Computed values

- Si DB backed by three N atoms near the GaN(1-100)/Si3N4 interface, 4.5 Å into the amorphous Si3N4 from interface 1, total charge 0, reaction: Si• + H2 → Si-H + H: RPBE (remark: one path at one site in one model; the released atom ends up bonded, not free; not checked against measurements) E_a,fwd 0.50 eV